Simulation summary

Formula; Space group; Method; E_g^dir − E_g (DD-r2SCANH) [eV]
Tl2PdCl4; P4/mmm; DD-r²SCANH with spin-orbit coupling; 0.84